GdNiGa4 (#11), Hf on the Gd site, on 1 of 4 sublattice sites | r2SCAN | density of states within about 0.4 eV of the Fermi level 0.296 states/eV per atom | spin polarisation near the Fermi level -1.36 % | net spin moment of the cell 21.26 μB | largest spin moment on one atom 7.090 μB
wurtzite-derived Mg2PN3, Nb on the Mg site, on 1 of 12 sublattice sites | PBEsol (remark: doubtful: two programs disagree under PBEsol) | largest spin moment on one atom 1.271 μB
delta′-Ti2N (I41/amd), Al substituting for Ti, 25% Al | PBEsol | density of states within about 0.4 eV of the Fermi level 0.509 states/eV per atom
HfSc5Au8 (#65) | HSE06 | volume 19.4 Å³/atom
Nb4Co3IrPb4 (#215) | r2SCAN | shear modulus (Hill average) 62.98 GPa | Young's modulus (Hill average) 166.9 GPa | energy of mixing from NbIrPb and NbCoPb in the F-43m structure 13.84 meV/atom | Poisson's ratio (Hill average) 0.325 | longitudinal speed of sound in a polycrystal 4.591 km/s | transverse speed of sound in a polycrystal 2.339 km/s
delafossite AgAlO2 (#166), Y on the Ag site, 25% Y-doped | r2SCAN | lattice constant a 2.904 Å | lattice constant c 18.99 Å | mean distance from the doped site to its 2 nearest neighbours 2.182 Å | change in volume per atom 4.988 %
NbNiTe5 (#63), two-dimensional crystal, 2 ML | BEEF-vdW | theoretical band gap 0.00 eV
Sn2PtS4Se2 (#8), two-dimensional crystal, 2 ML | HISS (remark: doubtful) | ionization energy 6.91 eV
Ti2WMoC4 (#12) | SevenNet-l3i5 (machine-learned potential) | volume 10.3 Å³/atom
Co7Ag (#8) | PBEsol | density 9.642 g/cm³ | mean distance to the nearest neighbour 2.430 Å | mean distance from Ag to its 12 nearest neighbours 2.559 Å
Bi4Se3SCl4 (#6) | vdW-DF-C09 | hole mass (harmonic mean over directions) 1.725 m_e
RuCoAl (#216), neutral Ru vacancy, 24-atom host supercell, chemical potentials taken from the elemental phases | PET-OMat-S (machine-learned potential) | defect formation energy -0.38 eV
Mg2Cd3S4Te (#119), Ag on the Cd site (next to 4 S), on 1 of 15 sublattice sites | r²SCAN+D3(BJ) (remark: doubtful: it includes the strain energy of another functional's geometry) | substitution energy 2.12 eV
SrMgAg (100) surface (#62), 7.7 Å thick | r²SCAN+D4 (remark: doubtful) | density of states within about 0.2 eV of the Fermi level 0.604 states/eV per atom
La3Mn4Sn4 (#71) | HSEsol (remark: not the ground state) | theoretical band gap 0.00 eV
PbSiGe2 (Amm2) | SCAN | density of states within about 0.4 eV of the Fermi level 0.096 states/eV per atom
TiRu2NiAl2 (#99) | LAK | density of states within about 0.4 eV of the Fermi level 0.345 states/eV per atom
gamma-CuI (F-43m), (110) surface, 12.6 Å film | BLYP | theoretical band gap 1.59 eV; vs experiment: bulk CuI (F-43m): band gap = 3.0 eV (approximate)
Sr3ZnTaNbO9 (#156) | SCAN+rVV10 | mean electron mass 0.83 m_e
Ag2CuAl2 (11-20) surface (#160), 5.7 Å thick | PBEsol | work function 4.34 eV
ScGeSbTe4 (#8) | M05-2X | theoretical widest gap near the Fermi level 2.794 eV | theoretical gap between filled and empty levels 2.794 eV
Mo5Ag (100) surface (#10), 10.7 Å thick | r²SCAN+SOC (remark: doubtful: it includes the strain energy of another functional's geometry) | surface energy 2.84 J/m2
Hf2ZrNbN4 (100) surface (#119), 6.7 Å thick | HSEsol | density of states within about 0.2 eV of the Fermi level 0.289 states/eV per atom
Ti15In6Bi2As (#69) | PBEsol | bulk modulus 116 GPa